Simulation summary

a Sc3Al2N5(100) slab in No. 12 (17.6 Å thick) was studied in GGA-PBEsol, where its calculated direct band gap equals 0.893 eV.